Simulation summary

We ran DFT-r2SCAN on an O vacancy complexed with interstitial H in C-type scandia (in the q = -1 charge state) (remark: such values missed their lab check) and found that its initial-state O 1s core-level binding energy shift relative to the pristine crystal for an atom 2.5 Å from the defect center is -0.21 eV, its initial-state O 1s core-level binding-energy shift relative to the perfect crystal (single atom 2.7 Å from the defect center, lower value of the 2 inequivalent sites at that distance) is -0.24 eV, its initial-state O 1s core-level shift (CLS, binding-energy scale) from pristine bulk for one atom in the shell 2.7 Å from the defect center, higher in value of the shell's 2 site classes is -0.12 eV, its initial-state O 1s core-level binding energy shift relative to the pristine crystal for an atom 2.8 Å from the defect center is -0.17 eV, its initial-state O 1s core-level binding-energy shift relative to the perfect crystal, averaged over 2 atoms 2.9 Å from the defect center is -0.39 eV and its initial-state O 1s core-level binding energy shift relative to the pristine crystal for an atom 3.0 Å from the defect center is -0.18 eV. We ran DFT-r2SCAN on a substitutional La impurity at the Hf site complexed with a Si antisite on the Hf site in hafnon (hafnium orthosilicate) (in the q = -1 charge state) (remark: such values missed their lab check) and found that its initial-state O 1s core-level binding energy shift relative to the pristine crystal for an atom 3.1 Å from the defect center is -0.48 eV, its initial-state O 1s core-level binding energy shift relative to the pristine crystal for an atom 3.2 Å from the defect center is 0.31 eV, its initial-state O 1s core-level binding energy shift relative to the pristine crystal for an atom 3.4 Å from the defect center is 0.45 eV, its initial-state O 1s core-level binding energy shift relative to the pristine crystal for an atom 3.5 Å from the defect center is -0.48 eV, its initial-state O 1s core-level binding energy shift relative to the pristine crystal for an atom 3.6 Å from the defect center is -1.00 eV and its initial-state O 1s core-level binding-energy shift relative to the perfect crystal (single atom 3.7 Å from the defect center, lower value of the 2 inequivalent sites at that distance) is -1.26 eV. When a substitutional La impurity at the Zr site complexed with a substitutional Y impurity at the Hf site in HZO (Pc, no. 7) (defect with net charge 0 in the polar orthorhombic polymorph, (001) planes occupied alternately by hafnium and zirconium) is calculated with DFT-r2SCAN (remark: such values missed their lab check), the initial-state O 1s core-level binding energy shift relative to the pristine crystal for an atom 1.3 Å from the defect center is -0.43 eV, the initial-state O 1s core-level binding energy shift relative to the pristine crystal for an atom 1.6 Å from the defect center is 0.14 eV, the initial-state O 1s core-level binding energy shift relative to the pristine crystal for an atom 2.6 Å from the defect center is -0.35 eV, the initial-state O 1s core-level binding energy shift relative to the pristine crystal for an atom 2.8 Å from the defect center is -0.24 eV, the initial-state O 1s core-level binding energy shift relative to the pristine crystal for an atom 2.9 Å from the defect center is -0.19 eV and the initial-state O 1s core-level binding energy shift relative to the pristine crystal for an atom 3.0 Å from the defect center is -0.20 eV. When a substitutional S impurity at the O site complexed with a substitutional Sn impurity at the Hf site in monoclinic hafnia (0 charge state, on the oxygen site with 3 hafnium neighbors between 2.04 and 2.14 Å) is calculated with DFT-r2SCAN (remark: such values missed their lab check), the initial-state O 1s core-level binding energy shift relative to the pristine crystal for an atom 3.3 Å from the defect center is 0.07 eV, the initial-state O 1s core-level binding energy shift relative to the pristine crystal for an atom 3.4 Å from the defect center is -0.06 eV, the initial-state O 1s core-level binding energy shift relative to the pristine crystal for an atom 3.6 Å from the defect center is -0.12 eV, the initial-state O 1s core-level binding-energy shift relative to the perfect crystal, averaged over 2 atoms 3.8 Å from the defect center is -0.02 eV, the initial-state O 1s core-level binding energy shift relative to the pristine crystal for an atom 4.8 Å from the defect center is -0.17 eV and the initial-state O 1s core-level binding energy shift relative to the pristine crystal for an atom 4.9 Å from the defect center is 0.19 eV. We ran DFT-r2SCAN on a substitutional Mg impurity at the Ti site complexed with an O vacancy in rutile titania (P4_2/mnm, no. 136) (in the q = 0 charge state) (remark: such values missed their lab check) and found that its initial-state O 1s core-level binding-energy shift relative to the perfect crystal, averaged over 2 atoms 3.6 Å from the defect center is 0.05 eV, its initial-state O 1s core-level binding energy shift relative to the pristine crystal for an atom 3.8 Å from the defect center is 0.03 eV, its initial-state O 1s core-level binding energy shift relative to the pristine crystal for an atom 4.3 Å from the defect center is 0.47 eV and its initial-state O 1s core-level binding energy shift relative to the pristine crystal for an atom 4.8 Å from the defect center is 0.42 eV. We ran DFT-r2SCAN on a substitutional Ca impurity at the Ga site complexed with a substitutional Ti impurity at the Ga site in monoclinic gallium(III) oxide (0 charge state, on the gallium site with 6 oxygen neighbors between 1.94 and 2.07 Å) (remark: such values missed their lab check) and found that its initial-state O 1s core-level binding energy shift relative to the pristine crystal for an atom 3.3 Å from the defect center is 0.45 eV, its initial-state O 1s core-level binding energy shift relative to the pristine crystal for an atom 3.4 Å from the defect center is 0.06 eV, its O 1s BE shift vs. the defect-free crystal in the initial-state approximation (single atom 3.6 Å from the defect centre, 3rd highest in value of 3 environments at this distance) is -0.82 eV, its O 1s BE shift vs. defect-free bulk in the initial-state approximation (single atom 3.6 Å from the defect centre, 2nd highest in value of 3 environments at this distance) is -0.52 eV and its oxygen 1s initial-state core-level shift (CLS) in binding energy with respect to the pristine crystal, for the one atom with the highest value among 3 inequivalent types 3.6 Å from the center of the defect is 0.31 eV. When F on O's site next to a vacancy of O in ZrSiO4 (I41/amd) (charge +1) is calculated with DFT-r2SCAN (remark: such values missed their lab check), the initial-state O 1s core-level binding energy shift relative to the pristine crystal for an atom 2.1 Å from the defect center is 0.31 eV, the initial-state O 1s core-level binding energy shift relative to the pristine crystal for an atom 2.2 Å from the defect center is 0.33 eV, the initial-state O 1s core-level binding-energy shift relative to the perfect crystal (single atom 2.8 Å from the defect center, lower value of the 2 inequivalent sites at that distance) is 0.32 eV, the initial-state O 1s core-level shift (CLS, binding-energy scale) from pristine bulk for one atom in the shell 2.8 Å from the defect center, higher in value of the shell's 2 site classes is 0.38 eV, the initial-state O 1s core-level binding energy shift relative to the pristine crystal for an atom 2.9 Å from the defect center is 0.30 eV and the initial-state O 1s core-level binding-energy shift relative to the perfect crystal, averaged over 2 atoms 3.3 Å from the defect center is 0.33 eV. When interstitial O next to interstitial O in hexagonal La2O3 (P-3m1) (charge -2, on the O site with 6 La at 2.73 Å) is calculated with DFT-r2SCAN (remark: such values missed their lab check), the initial-state O 1s core-level binding energy shift relative to the pristine crystal for an atom 4.1 Å from the defect center is -0.21 eV and the initial-state O 1s core-level binding energy shift relative to the pristine crystal for an atom 4.8 Å from the defect center is -0.20 eV. We ran DFT-r2SCAN on a substitutional F impurity at the O site complexed with a substitutional Ge impurity at the Y site in cubic yttria (+2 charge state, on the yttrium site with 6 oxygen neighbors between 2.25 and 2.33 Å) (remark: such values missed their lab check) and found that its initial-state O 1s core-level binding energy shift relative to the pristine crystal for an atom 3.6 Å from the defect center is 0.53 eV, its initial-state O 1s core-level binding energy shift relative to the pristine crystal for an atom 4.1 Å from the defect center is 0.51 eV, its initial-state O 1s core-level binding energy shift relative to the pristine crystal for an atom 4.3 Å from the defect center is 0.49 eV and its initial-state O 1s core-level binding energy shift relative to the pristine crystal for an atom 4.4 Å from the defect center is 0.55 eV. When a substitutional Ca impurity at the Al site complexed with a substitutional F impurity at the O site in sapphire (aluminum oxide) (in the q = 0 charge state) is calculated with DFT-r2SCAN (remark: such values missed their lab check), the initial-state O 1s core-level binding-energy shift relative to the perfect crystal (single atom 2.4 Å from the defect center, lower value of the 2 inequivalent sites at that distance) is -0.60 eV, the initial-state O 1s core-level shift (CLS, binding-energy scale) from pristine bulk for one atom in the shell 2.4 Å from the defect center, higher in value of the shell's 2 site classes is -0.42 eV, the initial-state O 1s core-level binding-energy shift relative to the perfect crystal (single atom 2.6 Å from the defect center, lower value of the 2 inequivalent sites at that distance) is -0.80 eV, the initial-state O 1s core-level shift (CLS, binding-energy scale) from pristine bulk for one atom in the shell 2.6 Å from the defect center, higher in value of the shell's 2 site classes is 0.42 eV, the initial-state O 1s core-level binding energy shift relative to the pristine crystal for an atom 2.7 Å from the defect center is -0.82 eV and the initial-state O 1s core-level binding energy shift relative to the pristine crystal for an atom 2.8 Å from the defect center is 0.25 eV. We ran DFT-r2SCAN on a substitutional Ga impurity at the Si site complexed with interstitial Na in α-quartz silicon dioxide (P3_221, no. 154) (in the q = 0 charge state) (remark: such values missed their lab check) and found that its initial-state O 1s core-level binding energy shift relative to the pristine crystal for an atom 3.3 Å from the defect center is 0.19 eV, its initial-state O 1s core-level binding energy shift relative to the pristine crystal for an atom 3.4 Å from the defect center is 0.60 eV, its initial-state O 1s core-level binding-energy shift relative to the perfect crystal (single atom 3.5 Å from the defect center, lower value of the 2 inequivalent sites at that distance) is 0.46 eV, its initial-state O 1s core-level shift (CLS, binding-energy scale) from pristine bulk for one atom in the shell 3.5 Å from the defect center, higher in value of the shell's 2 site classes is 0.64 eV, its initial-state Si 2p core-level binding energy shift relative to the pristine crystal for an atom 3.5 Å from the defect center is -0.55 eV and its initial-state Si 2p core-level binding energy shift relative to the pristine crystal for an atom 3.9 Å from the defect center is -0.54 eV. We ran DFT-r2SCAN on a substitutional Hf impurity at the Zr site complexed with an O self-interstitial in monoclinic zirconium dioxide (P2_1/c, no. 14) (in the q = +2 charge state) (remark: such values missed their lab check) and found that its initial-state O 1s core-level binding energy shift relative to the pristine crystal for an atom 4.3 Å from the defect center is 0.56 eV and its initial-state O 1s core-level binding energy shift relative to the pristine crystal for an atom 5.1 Å from the defect center is 0.52 eV.